single-atom P adsorbate on the mixed Al+Rh termination of RhAl(110); rev-vdW-DF2 (remark: this method missed its lab check); ΔE$_{f}$ [PH$_{3}$(g)/H$_{2}$(g) reference]: -0.88 eV
aqueous half-reaction [Ti(OH)(H2O)5]³⁺ + H⁺ + e⁻ ⇌ [Ti(H2O)6]³⁺; r²SCAN-D4/SMD//B3LYP-D4 with no outer waters (remark: the same calculation in ωB97M-V/SMD missed its lab check; the method's mean absolute error on like measurements is 0.26 V); standard redox potential (vs. SHE): 0.31 V
amorphous mixed oxide of indium, gallium and zinc in the atomic proportions 1:1:2, O atom (bonded to 2 Ga and 1 Zn at 1.84 to 2.01 Å), defect-free, quenched sample 4; HSE06 on r²SCAN geometries (remark: such values missed their lab check; a learned potential made the glass); ¹⁷O quadrupolar coupling constant C_Q: 3.95 MHz
ZrO2 (space group P42/nmc), P on Zr's site, with the pure elements as reservoirs; DFT-HSE06 (remark: a hybrid suits this metal reservoir poorly; not checked against measurements); defect formation enthalpy with the Fermi energy at midgap: 4.52 eV; most stable charge state with the Fermi level at midgap: 1 e; defect formation energy ΔH$_{D}$,q (q = +1, E$_{F}$ = E$_{V}$): 1.65 eV; defect formation energy ΔH$_{D}$,q (q = -1, E$_{F}$ = E$_{V}$): 10.71 eV
monoclinic (P21/c) ZrO2 with Ge on 3.12% of the cation sites and uncompensated vacancies on 1.56% of the O sites, stress-free, one quasi-random Zr31GeO63 cell; r²SCAN+rVV10; density: 5.777 g/cm³; effective polar phonon frequency ω$_{eff}$: 348 cm-1
phosphorus-doped oxide (PSG) with 1 P per 8 Si (Si$_{32}$P$_{4}$O$_{74}$ cell), reaction P-O + HCl → P-Cl + H-O of one molecule with one P-O bond, lowest found in a search over such bonds; PBE0-D3(BJ) on r²SCAN+rVV10 geometries (remark: barely checked against measurements; the glass is a bond-switching model; probably about 0.2 eV too low, to judge by coupled cluster on molecules; a higher saddle may lie on the way); transition-state energy relative to the gas-phase molecule and pristine glass: 1.30 eV
α-cristobalite-type SiO$_{2}$(101) with a surface fluorine concentration of 4.9 × 10¹⁸ atoms m⁻², Cl atom (bonded to Al) of intact adsorbed AlMe2Cl, coverage 0.61 per nm²; PBEsol ΔSCF on r²SCAN+rVV10 geometries (remark: its lab check passed, but had no case like this); Cl 2p3/2 binding energy (referenced to the vacuum level of the adsorbate-free surface, calibrated to one measured line): 204.56 eV
argutite (GeO$_{2}$), substitutional nitrogen impurity at the oxygen site, charge +2, spin 1/2, about C1 symmetry, nucleus: Ge with 5 O at 1.76 to 2.18 Å and 1 N at 1.86 Å, 1.86 Å from the atom with the most spin; DD-PBE0 on HSE06 geometries (remark: this charge is never the stable one); N↑ − N↓ in the atom's Voronoi cell: -0.007 electrons
atomic carbon overlayer on the silicon-terminated (210) face of HfSi (unit cell with b < c < a), 1.07 nm² cell; rev-vdW-DF2 (remark: not checked against measurements; the surface itself rearranges); adlayer formation energy per adsorbate at 0.9/nm², with gaseous CH$_{4}$ and H$_{2}$ as reference states: 2.07 eV; adlayer formation energy per adsorbate at 3.7/nm², with gaseous CH$_{4}$ and H$_{2}$ as reference states: 2.00 eV; adlayer formation energy per adsorbate at 5.6/nm², with gaseous CH$_{4}$ and H$_{2}$ as reference states: 1.98 eV; adlayer formation energy per adsorbate at 7.5/nm², with gaseous CH$_{4}$ and H$_{2}$ as reference states: 2.01 eV; adlayer formation energy per adsorbate at 8.4/nm², with gaseous CH$_{4}$ and H$_{2}$ as reference states: 2.05 eV; adlayer formation energy per adsorbate at 11.2/nm², with gaseous CH$_{4}$ and H$_{2}$ as reference states: 2.13 eV
C impurity atom in an interstitial site of the asymmetric 33.6° Σ33 ($\bar{2}$ $\bar{1}$3 5)/($\bar{3}$ $\bar{3}$ 2) GB in bcc Mo, site ranked 32 of 76 from the most stable by a learned potential, 0.72 solute atoms per nm²; LAK + Landauer transport (remark: the same calculation in r2SCAN missed its lab check on pure metals' clean boundaries); additional specific resistance due to the solute: 0.036 fΩ m²; Sharvin-corrected specific resistance: 0.923 fΩ m²; average probability that an electron coming from the ($\bar{2}$ $\bar{1}$3 5) grain is reflected: 52.2 %; average probability that an electron coming from the ($\bar{3}$ $\bar{3}$ 2) grain is reflected: 51.7 %; area-normalised Landauer conductance, G/A: 0.5632 ×10¹⁵ S/m²
4H-CSi, substitutional tungsten impurity at the carbon site, 4H polytype, hexagonal (h) C site, neutral, W relaxed off the site, like an interstitial beside a vacancy, 1e20 defects/cm³, averaged over directions; PBEsol (partly with r²SCAN force constants) + T-matrix and Boltzmann transport (remark: the same calculation in r2SCAN missed its lab check; from a small supercell, whose images affect the defect strongly); reduction in lattice thermal conductivity at 300 K: 78 %; additional thermal resistivity at 300 K: 8.2 m K/kW
H$_{2}$O adsorption complex on an isolated two-dimensional WSe$_{2}$ single layer, coverage 0.66 per nm², intact; RPBE-D3//r²SCAN+rVV10 (remark: not checked against measurements); adsorption energy, defined as E(adsorbate/surface) − E(surface) − E(free adsorbate): -0.15 eV
the gas-phase ion-pair formation e⁻ + RuF2(OH) → RuF(OH)⁺ + F⁻ + e⁻; ωB97M-V//ωB97X-D3(BJ) (remark: not checked against measurements; a ground state's spin is unsure); reaction threshold energy from thermochemistry at 0 K: 9.64 eV
perovskite SrTiO3 with 2 Zr for Ti in 8 formula units, one quasi-random cell, stress-free, space group Cc, pseudocubic axes a ≤ b ≤ c; PBEsol on r²SCAN+rVV10 geometries (remark: not checked against measurements); mean Sr Born charge Z* parallel to a: 2.55 e; bb component of the Born effective charge tensor averaged over Sr sites: 2.55 e; mean Z*$_{cc}$(Sr): 2.52 e; mean Zr Born charge Z* parallel to a: 6.58 e; bb component of the Born effective charge tensor averaged over Zr sites: 6.58 e; mean Z*$_{cc}$(Zr): 6.06 e
t-phase ZrO$_{2}$ (space group P42/nmc) with 6.25 cation% Y and 6.25 cation% Nb, clamped to the polar phase's (001) plane at 0% biaxial strain, in its own lowest orientation, one quasi-random Zr28Y2Nb2O64 cell; DFT-PBEsol (remark: the same calculation in r2SCAN+rVV10 missed its lab check); total energy relative to the ferroelectric orthorhombic (Pca2_1) film: 18.6 meV per formula unit
amorphous Al$_{2}$O$_{3}$ with 7.2 OH/nm², reaction OH* + aniline → NHPh* + H2O, 1.11 nm² cell; r²SCAN+rVV10 (remark: one patch of a glass that a learned potential made; the slab has a lower form); d$_{TS}$(H–O) of the bond formed in the reaction: 1.21 Å; d$_{TS}$(Al–N) of the bond formed in the reaction: 1.96 Å; N–H separation at the saddle point for the bond that breaks: 1.31 Å; Al–O separation at the saddle point for the bond that breaks: 2.01 Å; lower bound for the imaginary normal-mode frequency of the first-order saddle point: 953 cm-1; ZPE correction to the transition-state energy, relative to the separated reactants: -0.05 eV